{"formula": "aluminum monoxide", "sg": "Immm", "case": "in the unit cell of GaO", "xc": "HSE06", "calculated minimum direct band gap [eV]": 3.808}